Crystal; Space group; Case; measured; Functional; Remark; Result
SrSnP2O8; P-3; neutral Cu interstitial, 36-atom cell, from the pure elements; -; DFT (PBEsol); -; formation energy 3.08 eV
cubic Cu4SnPb7; P-43m, cubic; -; -; DFT (PBEsol); -; "highest zone-centre vibration of the computed cell 126.4 cm⁻¹; energy of mixing from CuSn2 and CuPb2 in the Fm-3m structure 3.042 meV/atom"
NbF4; I4/mmm; sheet, 2 layers; -; rVV10; doubtful: the average over energy may be far from the value at the Fermi level itself, and can even change the other way; density of states within about 0.2 eV of the Fermi level 0.569 states/eV per atom
cubic YRhPdZn(110) surface; F-43m, cubic; 6.8 Å slab; -; r2SCAN meta-GGA; doubtful; density of states within about 0.2 eV of the Fermi level 0.480 states/eV per atom
tetragonal cadmium oxide (CdO); I4/m, tetragonal; (110) face, 12.8 Å slab; CdO (Fm-3m): mean surface energy = 0.5 J/m² (rough surface enthalpy from heat of dissolution of powder, heat of solution calorimetry); DFT (PBEsol); -; surface energy 0.43 J/m²
orthorhombic silver aluminate (AgAlO2); Pna2_1, orthorhombic; cobalt substitutional on aluminum (CoAl), site fraction 1/8; -; r2SCAN meta-GGA; -; "net spin moment of the cell 4 μB; largest spin moment on one atom 2.880 μB"
tetragonal CaIrSn(100) surface; P4/nmm, tetragonal; 6.6 Å slab; -; DFT-LDA; doubtful: it includes the strain energy of another functional's geometry; surface energy 1.21 J/m²
monoclinic SrBiO2Br; P2_1/m, monoclinic; antimony substitutional on bismuth (SbBi), site fraction 1/6; -; r2SCAN meta-GGA; doubtful: the cell isn't fully relaxed; substitution energy -0.27 eV
SmMn6Ge6; P6/mmm; Al substituting for Ge (site 2 of 3), 1 in 18; -; DFT (PBEsol); -; "lattice constant a 5.094 Å; lattice constant c 8.091 Å; mean distance from the doped site to its 6 nearest neighbours 2.523 Å; change in volume per atom 0.031 %"
cubic platinum digermanide (PtGe2); Fm-3m, cubic; -; -; r²SCAN+SOC; -; formation energy -0.26 eV per atom
hexagonal Sc4InSnC2; P-6m2, hexagonal; -; -; SevenNet-0 (machine-learned potential); -; lowest optical phonon at the zone centre (negative if imaginary) 44.79 cm⁻¹
rhombohedral Ta3Mo2; R-3m, rhombohedral; vanadium substitutional on tantalum (next to 7 Mo and 7 Ta), site fraction 1/21; -; HSE06 hybrid DFT; -; density of states within about 0.4 eV of the Fermi level 0.637 states/eV per atom
WIr2Al; -; (110) film, ca. 10 Å thick, outermost aluminum exchanged for silver; -; HSE06 hybrid DFT; -; calculated band gap 0.00 eV
marcasite-type osmium ditelluride(010) surface; -; 6.4 Å slab; -; DFT (PBEsol); doubtful: the gap is so narrow that the bands may be crossed or inverted; calculated smallest direct gap 0.173 eV
tetragonal YZr2Zn(110) surface; P4mm, tetragonal; 7.0 Å slab; -; HSE06 hybrid DFT; -; work function 3.39 eV
orthorhombic perovskite NaOsO3; -; -; -; DFT (PBEsol); -; volume 10.7 Å³ per atom
orthorhombic Nb3W3Mo2(100) surface; Immm, orthorhombic; 9.0 Å slab; -; HSE06 hybrid DFT; doubtful: it includes the strain energy of another functional's geometry; surface energy 3.10 J/m²
orthorhombic CaMg2Rh(010) surface; Pnma, orthorhombic; 11.7 Å slab; -; PET-MAD-S 1.6 (machine-learned potential); -; surface energy 0.87 J/m²
triclinic Ga3Al3PAs5; P1, triclinic; neutral native aluminum interstitial (Al_i), periodic cell with 24 atoms; -; r2SCAN meta-GGA; -; largest shift of a host atom 2.373 Å
monoclinic Na3Tl2Br5; C2/m, monoclinic; -; -; HSE03+SOC; -; calculated band gap 3.81 eV
rhombohedral Ca2RhPt3; R-3m, rhombohedral; neutral vacancy on the platinum sublattice (VPt), periodic cell with 24 atoms; -; HSE06 hybrid DFT; -; density of states within about 0.4 eV of the Fermi level 0.385 states/eV per atom
monoclinic beryllium diphosphide (BeP2); C2/c, monoclinic; -; -; HISS; -; calculated band gap 1.91 eV
rhombohedral CoPtGe4; R-3m, rhombohedral; -; -; r2SCAN meta-GGA; -; "lattice constant a 4.064 Å; lattice constant c 20.54 Å; density 9.233 g/cm³; mean distance to the nearest neighbour 2.445 Å; shortest distance between two atoms 2.393 Å"
KCdCl3; Imma; O substituting for Cl (4-fold site), 1 in 18; -; MS0; doubtful: it includes the strain energy of another functional's geometry; substitution energy 1.57 eV